Computed values

With DFT (r2SCAN), we obtain for scandium oxide fluoride (space group Pca2₁, orthorhombic) (temperature: 300) a lattice thermal conductivity in its best direction at 300 K by the Boltzmann equation in r2SCAN of 5.51 W/(m K), a mean lattice thermal conductivity with one isotope of each element at 300 K by the Boltzmann equation in r2SCAN of 4.68 W/(m K), a share of the heat-carrying phonons' scattering that is by four-phonon collisions at 300 K by the Boltzmann equation in r2SCAN of 13.9 %, a free path beyond which half of the heat is carried at 300 K by the Boltzmann equation in r2SCAN of 3.3 nm, a lattice thermal conductivity along a at 300 K by the Boltzmann equation in r2SCAN of 5.51 W/(m K) and a lattice thermal conductivity along b at 300 K by the Boltzmann equation in r2SCAN of 3.14 W/(m K). With r2SCAN+rVV10, we obtain for As₂MgP₂ (space group P4₁2₁2, tetragonal) (temperature: 300) a lattice thermal conductivity in its best direction at 300 K by the Boltzmann equation in r2SCAN of 6.37 W/(m K), a mean lattice thermal conductivity with one isotope of each element at 300 K by the Boltzmann equation in r2SCAN of 6.37 W/(m K), a share of the heat-carrying phonons' scattering that is by four-phonon collisions at 300 K by the Boltzmann equation in r2SCAN of 4.1 %, a free path beyond which half of the heat is carried at 300 K by the Boltzmann equation in r2SCAN of 95.6 nm, a lattice thermal conductivity along a at 300 K by the Boltzmann equation in r2SCAN of 6.37 W/(m K) and a lattice thermal conductivity along b at 300 K by the Boltzmann equation in r2SCAN of 6.37 W/(m K). With DFT (r2SCAN), we obtain for CaCoN (space group P42/mmc) (temperature: 300) (remark: without scattering by spins) a lattice thermal conductivity in its best direction at 300 K by the Boltzmann equation in r2SCAN of 29.18 W/(m K), a mean lattice thermal conductivity with one isotope of each element at 300 K by the Boltzmann equation in r2SCAN of 22.24 W/(m K), a lattice thermal conductivity along a at 300 K by the Boltzmann equation in r2SCAN of 29.18 W/(m K), a lattice thermal conductivity along b at 300 K by the Boltzmann equation in r2SCAN of 29.18 W/(m K) and a lattice thermal conductivity along c at 300 K by the Boltzmann equation in r2SCAN of 7.50 W/(m K). Calculations on AlAuO₂ (space group R3̄m, rhombohedral) (temperature: 300) with DFT (r2SCAN) yield a lattice thermal conductivity in its best direction at 300 K by the Boltzmann equation in r2SCAN of 40.59 W/(m K), a mean lattice thermal conductivity with one isotope of each element at 300 K by the Boltzmann equation in r2SCAN of 38.88 W/(m K), a share of the heat-carrying phonons' scattering that is by four-phonon collisions at 300 K by the Boltzmann equation in r2SCAN of 12.0 %, a free path beyond which half of the heat is carried at 300 K by the Boltzmann equation in r2SCAN of 47.5 nm, a lattice thermal conductivity along a at 300 K by the Boltzmann equation in r2SCAN of 40.59 W/(m K) and a lattice thermal conductivity along b at 300 K by the Boltzmann equation in r2SCAN of 40.59 W/(m K).